First-principles data

Q: What does DD-r²SCANH give for Al$_2$AsSb in I-42d (biaxially strained by +1.2% in the (001) plane)?
A: The calculated minimum direct band gap is 1.806 eV.

Task: estimate the GGA-PBEsol result for Ag$_2$ZnPbS$_4$ in I-42m (at 3 GPa).
Answer: DOS near E$_F$ (about ±0.2 eV) 0.206 states/eV per atom

Task: estimate the r²SCAN result for Zn$_2$CdO$_3$ in Immm.
Answer: DOS near E$_F$ (about ±0.2 eV) 0.084 states/eV per atom

Task: estimate the GGA-PBEsol result for Sn3Ge4C in P3m1 (+2% uniaxial strain along [0001]).
Answer: V/N 24.1 A^3/atom

Q: What does vdW-DF give for Ca$_2$La$_2$O$_2$S$_3$ in C2/m?
A: The conduction-band effective mass is 1.07 m₀.

Task: estimate the MACE-MPA-0 (machine-learned potential) result for ZrCoZn in Cmcm.
Answer: K$_0$ 141 GPa

Q: What does SevenNet-l3i5 (machine-learned potential) give for InPO$_2$ in R-3m (remark: doubtful: it relaxed to a cell whose proportions differ from the given one's by over 8%)?
A: The enthalpy of formation is -0.85 eV atom⁻¹.

Q: What does r²SCAN+rVV10 give for HfNbSe$_2$Te$_2$ in P-3m1?
A: The DOS near E$_F$ (about ±0.2 eV) is 0.454 states/eV per atom.

Q: What does LDA give for Hf$_3$ZrCN$_3$ in Pmmm?
A: The enthalpy of formation is -2.13 eV atom⁻¹.

Q: What does r²SCAN give for Al$_5$P$_2$As$_3$ in I-4m2 (at 1.5 GPa)?
A: The ε$_s$ is 9.8.

Q: What does SevenNet-0 (machine-learned potential) give for Ba2MgS2Cl2 in I4/mmm?
A: The enthalpy of formation is -2.09 eV atom⁻¹.

Task: estimate the GGA-PBEsol result for Ba$_2$Ag$_3$P in Pmm2.
Answer: electron-phonon resistivity at 300 K 33.1 μΩ-cm

Q: What does GGA-PBEsol give for Co$_2$NiCdN in P4/mmm?
A: The K$_0$ is 206 GPa.

Q: What does r²SCAN give for SnGe$_9$ in Cm?
A: The V/N is 24.0 A^3/atom.

Task: estimate the GGA-PBEsol result for GaAl$_2$P$_2$As in I-4m2 (+4.5% biaxial strain parallel to (001), zero out-of-plane strain).
Answer: E(ε) − E(0) 43.95 meV per atom and average in-plane normal stress (+ tensile, − compressive) 6.759 GPa

Task: estimate the r²SCAN result for BaAg$_2$SiS$_3$Se in P1.
Answer: lattice parameter along the a axis 6.282 Å, cell parameter along the b axis 6.318 Å, unit cell dimension c 6.323 Å, volumetric mass density 4.809 g/cm3, average nearest-neighbor distance ⟨d$_{NN}$⟩ 2.388 Å and minimum first-shell coordination distance d$_{min}$ of Se 2.288 Å